Simulation summary

crystal & space group & functional & remark & mean electron mass [electron masses] \\
\hline
Tl2NbO3F & I4mm & HSE06 hybrid DFT & doubtful & 0.46 \\